DFT results

RhTa (space group Pmma, orthorhombic) by optB86b-vdW (remark: doubtful: it includes the strain energy of another functional's geometry) -> formation energy per atom -0.47 eV atom⁻¹